Calculated properties

amorphous In-Ga-Zn oxide (In:Ga:Zn = 1:1:4), Zn atom (bonded to 4 O; 2.45 Å from the defect) at an O vacancy with one H 2.1 Å away (charge -1; as H on metal; the missing O was bonded to 1 Ga and 2 Zn; the metals nearest to the vacant site are Ga at 1.5 Å, Zn at 1.6 Å, Zn at 1.9 Å, Ga at 3.3 Å and Zn at 3.4 Å)
functional: r²SCAN
remark: such values missed their lab check; a learned potential made the glass; it may ionize in a larger cell; metals trap two of the electrons, and in HSE06 such forms are almost never as stable as charge +1
quadrupole coupling C_Q of ⁶⁷Zn: -23.2 MHz
field-gradient asymmetry η: 0.88

(0001) face of α-quartz SiO2 bearing 9.7 geminal Si–OH per nm², after 5.6 HF per nm² were added, one impact of a neutral 50 eV Ar atom, normal incidence, aimed 0.1 Å from the highest Si atom, on a line passing 0.63 Å from O 3.1 Å above the top and 0.63 Å from H 2.6 Å above the top, slab at 0 K
functional: r2SCAN molecular dynamics
remark: not checked against measurements; a longer run might end differently; one trajectory, not a mean
number of the slab's bonds left broken (between the atoms that remain, after relaxing): 1
number of new bonds in the slab (between the atoms that remain, after relaxing): 1

a free-standing (101) film of 8 cation layers cut from polar orthorhombic (Pca21) HfO2, polar axis c, with 1 × (F⁻ added on the positive face and H⁺ added on the negative face) per 36 Å² cell
functional: one-shot HSE06 on r2SCAN+rVV10 orbitals and geometries
remark: not checked against measurements; the bare film is only metastable
energy change from the bare film (per pair of charges put on the faces, taking up HF, negative if favorable): -3.561 eV

cadmium telluride (CdTe) (No. 216), one-dimensional strain normal to (110), laterally clamped
functional: GGA-PBEsol
remark: not checked against measurements; in r2SCAN an instability sets in before the peak
ideal strength in uniaxial strain (first peak of the true stress): 7.17 GPa
engineering tensile strain at the peak stress: 21 %

the aqueous cleavage of the In-O bond of In(OH)2(H2O)-OIn(OH)2(H2O) (a cluster model of In2O3) by H3PO4, 3 further explicit waters, etchant at 1 mol/L, an alternative to the lowest path found, a path on which the metal first binds the new group
functional: r2SCAN-D4/SMD//B3LYP-D4
remark: this method missed its lab check; the metal has fewer neighbors than in many solids, so may react far more easily than its film; the metal may hold too few waters; ωB97M-V's barriers on metals are below measured ones; forms with a further bridge, which can be much lower, were left out
Gibbs energy barrier at 25 °C (largest rise from the reactants or any minimum reached first): 48.3 kJ/mol

beta-gallium oxide (No. 12), S-for-O substitution, O site, CN = 3 (Ga), d_avg = 1.91 Å, M = 0 μB (q = +2), 1 μB (q = +1)
functional: HSE06 + one-dimensional multiphonon theory
remark: a lower electronic state was found; one charge is never the lowest (negative U); one vibration describes it poorly; from an extrapolated curve; other routes probably dominate; such values missed their lab check badly, and real capture can be far faster
direct multiphonon capture cross-section at 300 K (electron capture at charge +2): 7.4e-15 cm²
direct multiphonon capture cross-section at 150 K (electron capture at charge +2): 1.4e-14 cm²
direct multiphonon capture cross-section at 450 K (electron capture at charge +2): 5e-15 cm²
direct multiphonon capture coefficient at 300 K (electron capture at charge +2): 1.7e-07 cm³/s
activation energy of the capture cross-section near 300 K (electron capture at charge +2): -0.02 eV

reaction Ta((CH3)3CN)(N(CH3)2)2(NH)* → Ta((CH3)3CN)(N(CH3)2)(NH)* + N(CH3)2* on N-terminated ε-TaN(10-11)
functional: rev-vdW-DF2
remark: this method puts whole depositions too far uphill
reaction energy (each species adsorbed separately): -1.30 eV

tungsten (W) (No. 229), Pd on W's site at the ⟨100⟩ edge dislocation, Burgers vector b = ⟨100⟩, ξ = ⟨011⟩, glide on (011), linear defect density of 1 per 8.9 Å
functional: r2SCAN on PBEsol geometries
remark: this method missed its lab check
binding energy to the dislocation (positive if they attract): 1.78 eV

gaseous RuCl3I
functional: ωB97M-V//ωB97X-D3(BJ)
remark: a ground state's spin is unsure
ground-state spin multiplicity: 1

clean CoO(100), reaction Co* + SiF4(g) → [1 Si in Co's place, with 2 F adsorbed]* + CoF2(g) at a top Co atom (originally bonded to 5 O), 1.42 nm² surface cell
functional: r2SCAN+rVV10
remark: not checked against measurements
reaction energy of the conversion: 2.47 eV

monoclinic HfO2(001) between TaN(001) electrodes, Ta atom (bonded to 5 N at 2.06 to 2.38 Å; 2.1 Å from the defect's centre; in the electrode's outer plane) at an O vacancy (1.9 Å into the monoclinic HfO2(001) from the electrode's outer plane) in a stack
functional: r²SCAN
remark: one small model of the interface; the stack has a lower, rebuilt form; atoms move off their sites
Bader charge of Ta (ground state): 1.88 e

trinickel silicide (Ni3Si) (No. 221), Be-for-Si substitution
functional: optB86b-vdW on r2SCAN geometries
remark: not checked against measurements
solution energy (against bulk Be and bulk Si): 1.18 eV

AsH3 adsorbed on bare InP(110), coverage 0.68 per nm², intact
functional: r2SCAN+rVV10
shortest bond from adsorbate As to surface In: 2.87 Å
largest change in As-H bond length on adsorption: -0.014 Å

wurtzite aluminum nitride (No. 186), Ca-Ca pair (Ca_{Al}–Ca_{Al}), charge +1, spin 3/2, about C1 symmetry, nucleus: N with 3 Al at 1.90 to 1.95 Å and 1 Ca at 2.19 Å, 3.46 Å from the atom with the most spin
functional: r2SCAN on HSE06 geometries
remark: the ground state is unsure
quadrupole coupling eQVzz/h of ¹⁴N: 4.44 MHz
net spin on the atom (in its Voronoi cell): 0.683 electrons

clean Cu(111), N atom (bonded to 3 C and Al) of intact adsorbed AlH3(NMe3), 1.14 nm⁻² coverage
functional: RPBE ΔSCF on r2SCAN+rVV10 geometries
remark: not checked against measurements; at best metastable, as a reacted form is lower; the hole is probably overscreened in this small cell
core-level N 1s binding-energy shift (relative to N bonded to 3 C and Al in gaseous AlH3(NMe3), after adding the adsorbate-free surface's work function): -0.42 eV

clean Pd(111), C atom (in C5MoO5; bonded to O, and to 3 Pd of the surface) of reacted Mo(CO)6 (split into C5MoO5 (on Pd) and CO (on Pd)), 0.95 nm⁻² coverage
functional: r2SCAN on r2SCAN+rVV10 geometries
remark: other products may be lower
Bader charge of C (ground state): 0.78 e
Bader charge of C (with the core hole, counting its charge): 0.03 e
adsorbate's gain of Bader electrons with the core hole (which overstates the charge transfer): 1.23